First-principles data

Formula & Symmetry & System & Method & Result \\
\hline
CoPd$_2$NiGe$_4$ & Pm, #6 & pressurized to 12 GPa & DFT (LDA) & longest Co bond length in the first coordination shell 2.860 Å; volumetric strain -6.032 % \\
PtCoSi2 & Pmc21 & +1.2% uniaxial strain along [100] & DFT-PBE & longest Co bond length in the first coordination shell 2.881 Å; average lateral strain -0.387 % \\
FeCoB & Ima2 & - & DFT (LDA) & longest Co bond length in the first coordination shell 2.620 Å \\
FeCo7 & Cmm2 & -2% uniaxial strain along [010] & DFT-PBE & longest Co bond length in the first coordination shell 2.513 Å; average lateral strain 0.470 % \\
CoPtPdMn & Pmmm, #47 & [010] axis strained uniaxially by -2.4% & DFT-PBE & longest Co bond length in the first coordination shell 2.717 Å; average lateral strain 0.933 % \\
FeCo3PtNi3 & Pmm2 & -1.2% uniaxial strain along [010] & DFT-PBEsol & longest Co bond length in the first coordination shell 2.581 Å; average lateral strain 0.318 % \\
Co$_2$Pt$_3$Ni & C2/m, #12 & (001) in-plane biaxial strain of -1% & DFT-PBEsol & longest Co bond length in the first coordination shell 2.725 Å; out-of-plane strain normal to (001) 1.015 % \\
CoAl2 & Cmmm & at 15 GPa & DFT (LDA) & longest Co bond length in the first coordination shell 2.932 Å; volumetric strain -7.713 % \\